Calculated properties

r2SCAN+rVV10 predicts that C7H17Cl3NOTa [P-1] has an electron mass (at 9° from [01−1]) of 4.8 m_e and an electron mass (at 9° from a) of 14 m_e.

r2SCAN+U predicts that H4O9P2V [P4/ncc] has an electron mass (along c) of 1.5 m_e.